Computed values

compound & space group & method & λ at the reflectance dip [nm] & dip reflectance [%] \\
\hline
Mg$_2$Ni$_2$RhZn$_5$ & #127 & r2SCAN & 450 & 43 \\
SrNbO3 & P4/mbm & r2SCAN & 500 & 0.0 \\
SrGaN & P4/nmm & r2SCAN & 460 & 19 \\
CoCuSb & #129 & r2SCAN & 570 & 44 \\
YbNi$_2$H$_6$ & #191 & r2SCAN & 560 & 19 \\
Sc$_2$PdAu & #123 & r2SCAN & 470 & 19 \\
HfFe$_2$Al$_5$ & #139 & r2SCAN & 440 & 48 \\
LaNiAs$_2$ & #119 & r2SCAN & 430 & 37 \\
MgTa$_2$Ir$_3$ & #123 & r2SCAN & 600 & 50 \\
Tl2Ni2O5 & P4/mmm & r²SCAN+U & 530 & 18 \\
Mg$_4$InSn$_4$ & #87 & r2SCAN & 510 & 79 \\
YIrZn11 & C2/m & r2SCAN & 470 & 53 \\